{"formula": "Ge(110), with one H on each top Ge atom", "case": "etch step (*Ge)Ge(OH)3 + H2O(g) + NH3(g) → *GeH + Ge(OH)4(g) + NH3(g) (H2O breaking the last Ge-Ge back bond, with NH3 as the proton's relay; once the site has reacted with 2 H2O), 1.36 nm² cell", "xc": "rev-vdW-DF2//r²SCAN+rVV10", "remark": "not checked against measurements; may include the relief of strain in an etched pit", "reaction energy (from the separated reactants to the separated products) [eV]": -0.68, "reaction energy (from the separated reactants to the adsorbed products, before desorption) [eV]": -1.24, "desorption energy of both gaseous products [eV]": 0.56}
{"formula": "tantalum monocarbide", "sg": "Fm-3m", "case": "vacancy-mediated antimony diffusion, at a C lattice site with a paired C vacancy, rich limits bounded by the pure elements or by spontaneously forming vacancies, no competing compounds included", "xc": "RPBE on r²SCAN geometries", "remark": "the same calculation in r2SCAN missed its lab check; may not be converged with the cell's size; diffusion in real samples may be far faster", "activation energy of diffusion with equilibrium vacancies (Ta-rich) [eV]": 3.23, "activation energy of diffusion with equilibrium vacancies (C-rich) [eV]": 3.64}
{"formula": "MgZn3Se4", "sg": "P-43m", "case": "Rh on Mg's site, an ordered alloy", "xc": "DFT-HSE06", "remark": "less sure for a partly filled d or f shell; a charge may not be stable; the host's gap may be too narrow", "transition level above valence band (+2/+1) [eV]": 0.07, "transition level below conduction band (+2/+1) [eV]": 2.57}
{"formula": "baddeleyite-type hafnia", "case": "Br_O center, charge +2, spin 1/2, on the O site with 3 Hf at a mean 2.08 Å, about C1 symmetry, nucleus: O with 3 Hf at 2.04 to 2.15 Å, 2.64 Å from the atom with the most spin", "xc": "r²SCAN on HSE06 geometries", "remark": "this charge is never the stable one; in a test radical the isotropic part was over 25% off the all-electron value", "isotropic ¹⁷O hyperfine coupling a [MHz]": -9.73, "axial ¹⁷O hyperfine coupling b (A∥ = a + 2b) [MHz]": -7.34}